Computed values

When an isolated Sn impurity in La-Ni-Zn compound La$_{3}$Ni$_{3}$Zn (Cmcm, No. 63) is calculated with r²SCAN (remark: it replaces Zn), the heat of solution at saturation is 0.66 eV and the change of volume is 10.6 Å³ per solute atom.
We ran r²SCAN on an isolated As impurity in Mg-Pt compound Mg$_{2}$Pt (I4/mcm, No. 140) (remark: it replaces Pt) and found that its heat of solution at saturation is 1.61 eV and its change of volume is 2.7 Å³ per solute atom.
We ran r²SCAN on an isolated Si impurity in Sr-Rh-Ga compound SrRh$_{2}$Ga$_{2}$ (Fddd, No. 70) (remark: it replaces Ga) and found that its heat of solution at saturation is -0.06 eV and its change of volume is -2.3 Å³ per solute atom.
When an isolated Cu impurity in NaCl-type ErP is calculated with r²SCAN (remark: it replaces P), the heat of solution at saturation is 0.59 eV and the change of volume is -0.4 Å³ per solute atom.
We ran r²SCAN on an isolated Ga impurity in tungsten iron phosphide (WFe$_{2}$P$_{12}$) (Pbcn, No. 60) (remark: it replaces Fe) and found that its heat of solution at saturation is 1.24 eV and its change of volume is 12.8 Å³ per solute atom.
When an isolated Sn impurity in titanium ruthenium oxide (TiRu$_{3}$O$_{8}$) (Immm, No. 71) is calculated with r²SCAN (remark: it replaces Ru), the heat of solution at saturation is 0.36 eV and the change of volume is 5.0 Å³ per solute atom.
We ran r²SCAN on a dilute Ni solute in Nb5Ge3 (I4/mcm) (remark: it replaces Ge) and found that its heat of solution at saturation is -0.30 eV and its change of volume is -3.3 Å³ per solute atom.
We ran r²SCAN on an isolated Co impurity in niobium aluminum carbide (Nb$_{3}$Al$_{2}$C) (P4$_{1}$32, No. 213) (remark: it replaces Al) and found that its heat of solution at saturation is 0.83 eV, its change of volume is -3.1 Å³ per solute atom and its solute moment is 1.3 μB.
When an isolated Sn impurity in zirconium copper phosphide (Zr$_{4}$CuP) (P4/mcc, No. 124) is calculated with r²SCAN (remark: it replaces Cu), the heat of solution at saturation is 0.36 eV and the change of volume is 11.2 Å³ per solute atom.
When an isolated Sb impurity in hexagonal TaB$_{2}$ is calculated with r²SCAN (remark: it replaces Ta), the heat of solution at saturation is 6.35 eV, the change of volume is 8.2 Å³ per solute atom and the strongest binding with a neighbouring vacancy is 0.87 eV.
We ran r²SCAN on an isolated Ga impurity in stannite Cu$_{2}$HgSnS$_{4}$ (remark: it replaces Sn) and found that its heat of solution at saturation is 0.22 eV and its change of volume is -11.4 Å³ per solute atom.
When an isolated Al impurity in Ni3Sn-type Ni$_{3}$In is calculated with r²SCAN (remark: it replaces In), the heat of solution at saturation is 0.15 eV and the change of volume is -6.3 Å³ per solute atom.